DFT results

* orthorhombic Ga1 Nd1 Ni1 [Pnma, No. 62], non-spin-polarized: GGA-PBE density 7.77 g/cc, N(E_F) 0.64 per eV per atom
* orthorhombic Na4 Pd1 S1 Se2 [Immm, No. 71]: optB86b-vdW density 3.64 g/cc, energy relative to competing phases 67 meV per atom
* monoclinic P1 S4 V1 [C2/m, No. 12]: r2SCAN+rVV10 density 2.83 g/cc, energy relative to competing phases -8 meV per atom, cohesive energy E_c 4.14 eV/atom
* rhombohedral Cr3 Mg1 O6 [R3, No. 146]: r²SCAN density 4.77 g/cc, cohesive energy E_c 5.38 eV/atom
* LiAgCoF6 [P42nm]: r²SCAN density 4.47 g/cc, energy relative to competing phases 29 meV per atom, cohesive energy E_c 3.71 eV/atom
* monoclinic Al1 Cu1 La1 Ni3 [P2/m, No. 10]: r²SCAN density 7.46 g/cc, energy relative to competing phases 21 meV per atom, cohesive energy E_c 4.60 eV/atom, N(E_F) 0.70 per eV per atom
* cubic rubidium tantalate [Pm-3m, No. 221]: r2SCAN+rVV10 density 8.02 g/cc, cohesive energy E_c 6.44 eV/atom
* monoclinic Li1 O4 Sr2 Tl1 [P2/m, No. 10]: r²SCAN density 6.33 g/cc